crystal	space group	case	method	remark	result
rhombohedral LaAlO3	R-3c	Ni atom occupying an Al lattice site (Ni_Al), in its lowest form at each charge	DD-r2SCAN	rough, as the host's stress is far from linear; not checked against measurements	relaxation volume in charge state 0 2.1 Å^3
ZnO	-	N atom occupying an O lattice site adjacent to a Na atom occupying a Zn lattice site (N_O–Na_Zn), in its lowest form at each charge	DD-r2SCAN	not checked against measurements	V_rel (q = +2, EF = VBM) 24.6 Å^3; Ω_rel for q = +2 with EF at the conduction-band minimum 29.5 Å^3; linear strain dependence of the formation energy under in-plane biaxial tension on (001), defect charge +2, Fermi level pinned at the valence band edge -285 meV/%; rate of change of the formation energy with uniaxial-stress tensile strain along [100], q = +2, Fermi energy at the valence band edge, lowest value over orientations -108 meV/%; upper limit over orientations of the formation energy vs. tensile strain slope, uniaxial stress along [100], charge +2, Fermi energy at the valence band edge -55 meV/%